Q: What does DFT (r2SCAN) give for a neutral Cd-on-Hg antisite in Cd3HgS3Se (space group Amm2) (32-atom cell, from the pure elements)?
A: The formation enthalpy is -1.2 eV.

Task: estimate the TPSS result for a neutral Ge vacancy defect (site 2 of 7) in SnGe11 (space group Pmm2, orthorhombic) (24-atom cell, Ge-rich growth conditions) (remark: doubtful: it includes the strain energy of another functional's geometry).
Answer: formation enthalpy 1.3 eV

Task: estimate the DFT (r2SCAN) result for neutral In on the Bi site (site 2 of 2) in In12SnBi3 (space group P4/mmm, tetragonal) (32-site supercell, all Δμ = 0 relative to the elemental phases) (remark: doubtful: it includes the strain energy of another functional's geometry).
Answer: formation enthalpy -0.3 eV

Q: What does optB86b-vdW give for a neutral Li interstitial in Li2CaGe (space group Fm-3m) (64-atom cell, from the pure elements) (remark: doubtful: it includes the strain energy of another functional's geometry)?
A: The formation enthalpy is 2.6 eV.